First-principles data

Within PBEsol, Mg2HgSe2Te (space group Cm, #8) (remark: doubtful) is found to have an orientationally averaged effective hole mass (harmonic average) of 0.294 mₑ.
Within r2SCAN, LiNbFeSn (space group F-43m, #216) is found to have an orientationally averaged effective hole mass (harmonic average) of 0.862 mₑ.
Within r2SCAN, KLaSn2O6 (space group P4/mmm, #123) (+1.2% uniaxial strain along [100]) (remark: doubtful) is found to have an orientationally averaged effective hole mass (harmonic average) of 1.998 mₑ.
Cd2ZnSSe2 (space group Cmc2_1, #36) (+2.4% uniaxial strain along [100]) was studied in mBJ, where its orientationally averaged effective hole mass (harmonic average) equals 0.582 mₑ.